Simulation summary

- CsTc3Se4Br2 [P21/c]: r2SCAN+rVV10 Cs 5p PDOS per atom integrated over occupied states 6.0, occupied Cs 5p band center relative to the valence band maximum -7.73 eV, Tc 4d PDOS per atom integrated over occupied states 5.8, occupied Tc 4d band center relative to the valence band maximum -2.87 eV, Se 4p PDOS per atom integrated over occupied states 4.3, occupied Se 4p band center relative to the valence band maximum -2.83 eV
- Hf2NiPd [C2/m]: r2SCAN Hf 5d PDOS per atom integrated over occupied states 3.0, normalized first moment of the occupied Hf 5d projected density of states about E_F -2.55 eV, Ni 3d PDOS per atom integrated over occupied states 8.7, normalized first moment of the occupied Ni 3d projected density of states about E_F -2.65 eV, Pd 4d PDOS per atom integrated over occupied states 9.2, normalized first moment of the occupied Pd 4d projected density of states about E_F -4.12 eV